First-principles data

## CaCu2SiS4 [No. 121]
DFT (r2SCAN) results
magnetic moment per atom: 0.00 Bohr magnetons per atom

## Na2PO3 [No. 12]
DFT (r2SCAN) results
magnetic moment per atom: 0.00 Bohr magnetons per atom

## V4MoGaC4 [No. 187], NM calculation
DFT (r2SCAN) results
ρ: 6.66 g cm⁻³
atomization energy per atom: 6.27 eV atom⁻¹
density of states at the Fermi level: 0.355 per eV per atom

## Si2As4O9F2 [No. 5]
DFT (PBE) results
theoretical band gap: 4.68 eV

## BaAs2P [No. 12]
hybrid DFT (HSE06) results
theoretical smallest valence-to-conduction band separation at the same k-point: 1.44 eV

## Mn3Fe2RuAs3 [No. 38]
DFT (PBE) results
magnetic moment per atom: 1.41 Bohr magnetons per atom

## CsPbBiF6 [P-1]
hybrid DFT (HSE06) results
theoretical band gap: 5.77 eV

## rock-salt HoS
DFT (PBE) results
formation energy: -1.98 eV atom⁻¹